TASK gives MgSnSiO$_{5}$ (space group Cc) (remark: doubtful) a hole eff. mass (directional harmonic avg.) of 3.468 m_e.